DFT results

CsPSSe2 (Immm, #71)
functional: r2SCAN+SOC
remark: doubtful
m_e*: 0.92 mₑ

Mg2Cd5Te7 (Imm2)
functional: GGA-PBEsol
m_e*: 0.09 mₑ

MgPtAgIn (F-43m, #216)
functional: DFT-LDA
enthalpy of formation: -0.48 eV per atom

Pb6SnTe7 (R-3m)
functional: r²SCAN
enthalpy of formation: -0.47 eV per atom

Ga4AlP2BiSb2 (Cm, #8)
functional: GGA-PBEsol
V/N: 25.4 Å3/atom

AgAuCdGeTe4 (I-4)
functional: r²SCAN
calculated band gap: 0.00 eV

Ga3AlSeTe2S3 (Cm)
functional: PET-OMat-S (machine-learned potential)
Hill-averaged shear modulus G_H: 17.39 GPa
Young's modulus (Voigt–Reuss–Hill average): 42.18 GPa
highest phonon frequency at q = 0 for the cell used in the calculation: 404.5 1/cm
excess enthalpy over a mechanical mixture of Cm Ga3AlSeTe5 and Cm Ga3AlSeS5: 35.10 meV atom⁻¹
Poisson's ratio (Voigt–Reuss–Hill average): 0.213
polycrystalline P-wave velocity: 3.406 km/s

Sn4SiGe3 (R3m, #160)
functional: PET-OMAD-S (machine-learned potential)
V/N: 28.1 Å3/atom

Y2LuF3Br6 (C2/m)
functional: rVV10
B_0: 27 GPa

InGaAlSbP4 (Pm, #6)
functional: WC
enthalpy of formation: -0.13 eV per atom

ZnScGaSe2STe (P1)
functional: HSE
remark: doubtful: it includes the strain energy of another functional's geometry
excess enthalpy over a mechanical mixture of P1 ZnScGaSe3Te and P1 ZnScGaS3Te: 3.010 meV atom⁻¹

BaCaMo2O8 (I-4, #82)
functional: PET-OMAD-S (machine-learned potential)
B_0: 68 GPa